Relaxed structures from a DFT study of a free-standing (112) film of 8 cation layers cut from tetragonal (P42/nmc) ZrO2; indexed on a 3.6 × 3.6 × 5.2 Å cell, with 1 HF taken up on each face per 37 Å² cell

They can include metastable forms, forms that only their symmetry keeps from distorting, and reference structures, such as a clean host or a free molecule. Many lattices were held, and may come from another functional. Learned potentials proposed many of the starting structures, and made any amorphous part.

A film (2 F, 2 H, 32 O and 16 Zr atoms), relaxed in r2SCAN+rVV10:
52
Lattice="5.0837 0 0 0 7.2749 0 0 0 30.7" pbc="T T F"
H 3.31 5.479 7.016
F 2.99 0.046 7.194
O 3.292 4.642 7.497
O 1.142 2.163 8.739
Zr 2.358 0.515 8.968
Zr 2.352 3.897 9.01
O 3.58 2.237 9.113
O 1.375 5.889 9.177
O 3.817 0.035 10.361
Zr 4.988 2.174 10.499
O 3.686 4.342 10.662
O 1.122 3.825 10.802
Zr 0.151 5.844 10.821
O 1.249 0.612 10.925
O 3.986 2.055 12.289
O 1.489 5.784 12.391
Zr 2.633 4.049 12.521
Zr 2.616 0.443 12.579
O 4.011 6.09 12.694
O 1.568 2.352 12.92
O 3.938 3.931 14.123
O 1.365 0.255 14.241
Zr 0.103 2.274 14.354
Zr 0.09 5.925 14.387
O 3.882 0.653 14.508
O 1.375 4.307 14.527
O 1.342 2.14 16.045
O 3.923 5.755 16.02
Zr 2.645 0.519 16.194
Zr 2.632 4.145 16.15
O 3.912 2.549 16.3
O 1.396 6.14 16.406
O 4.119 0.449 17.615
O 1.466 3.997 17.841
Zr 0.077 2.349 17.974
Zr 0.095 6.016 18.016
O 1.441 0.707 18.249
O 4.035 4.28 18.159
O 3.773 2.189 19.621
Zr 2.687 4.213 19.711
O 3.644 6.257 19.719
O 1.12 5.699 19.915
Zr 2.426 0.637 20.044
O 1.257 2.725 20.122
O 1.027 0.532 21.442
O 3.91 4.213 21.356
Zr 4.835 6.194 21.518
Zr 4.916 2.286 21.588
O 3.667 0.601 21.802
O 0.602 2.909 23.231
F 0.431 5.616 23.247
H 0.639 3.76 23.684

A film (2 F, 2 H, 32 O and 16 Zr atoms), relaxed in r2SCAN+rVV10:
52
Lattice="5.0837 0 0 0 7.2749 0 0 0 30.5" pbc="T T F"
H 3.218 5.479 6.998
F 2.933 0.046 7.196
O 3.191 4.639 7.475
O 1.055 2.165 8.724
Zr 2.267 0.517 8.957
Zr 2.265 3.898 8.997
O 3.492 2.237 9.102
O 1.281 5.894 9.159
O 3.706 0.038 10.376
Zr 4.901 2.188 10.487
O 3.601 4.344 10.647
O 1.037 3.832 10.783
Zr 0.063 5.845 10.808
O 1.148 0.613 10.907
O 3.899 2.069 12.278
O 1.406 5.782 12.364
Zr 2.537 0.438 12.538
Zr 2.555 4.055 12.522
O 3.921 6.077 12.69
O 1.48 2.354 12.884
O 3.853 3.922 14.142
O 1.271 0.258 14.186
Zr 0.028 2.283 14.315
Zr 0.008 5.909 14.387
O 3.798 0.665 14.497
O 1.301 4.302 14.5
O 1.225 2.128 16.011
O 3.816 5.768 16.014
Zr 2.522 0.525 16.125
Zr 2.501 4.15 16.195
O 1.26 6.174 16.325
O 3.756 2.51 16.371
O 1.05 4.077 17.627
O 3.694 0.354 17.822
Zr 5.057 2.375 17.988
Zr 5.078 5.994 17.972
O 1.125 0.65 18.147
O 3.713 4.366 18.233
O 1.382 5.82 19.605
Zr 2.468 0.589 19.705
O 1.492 2.6 19.729
O 4.012 2.09 19.862
Zr 2.711 4.245 20.024
O 3.907 6.396 20.138
O 1.249 0.539 21.354
O 4.121 4.196 21.408
Zr 0.263 2.534 21.512
Zr 0.263 5.916 21.555
O 1.474 4.267 21.787
O 4.407 1.785 23.023
F 4.685 6.382 23.32
H 4.381 0.946 23.502
